First-principles data

DFT (PBEsol) gives Ga₂AlInO₆ (Cm) an energy of mixing from GaAlO3 and GaInO3 in the Cm structure of -17.14 meV/atom.